Experiment gives TiO2 (rutile, P42/mnm) a mean surface energy of 2.2 J/m² (calorimetry). When the (001) surface of baddeleyite-type TiO2 (P21/c) (9.9 Å film) is calculated with PBEsol (remark: doubtful: the reference from which the result counts may be unsound), the γ_surf is 0.9 J/m2.